Simulation summary

At the r2SCAN level, O at the Σ3 (111)[1-10] symmetric tilt grain boundary in fcc Rh (most stable site, one solute atom per 0.75 nm²) shows a shortest O-Rh distance from the solute of 1.91 Å, a Bader charge of the O solute of -0.87 e and a Voronoi volume of the O solute of 10.3 Å³.